Calculated properties

| formula | symmetry | theory | mean atomic volume [Å³ per atom] |
|---|---|---|---|
| AgCuAl$_{3}$ | P3m1, #156 | GGA-PBEsol | 16.0 |